calcite-type cadmium carbonate was studied in PW91, where its hole mass (harmonic mean over directions) equals 1.796 m_e.

Within r2SCAN, Ti2Nb3Mo3 (Pmm2) (-1.2% biaxial strain in the (010) plane) is found to have a lattice constant a of 4.388 Å, a lattice constant b of 4.713 Å, a lattice constant c of 6.372 Å, a density of 8.345 g/cm³, a mean distance to the nearest neighbour of 2.700 Å and a shortest distance from Nb to its first shell of neighbours of 2.681 Å.